Task: estimate the r2SCAN+rVV10 result for tetragonal cesium strontium tantalum oxide (Cs3Sr2Ta3O10) (I4/mmm, tetragonal).
Answer: density 4.90 g/cm3, ΔE vs. competing phases 3 meV/atom, cohesive energy per atom 6.24 eV atom⁻¹ and density of states at the Fermi energy 0.15 per eV per atom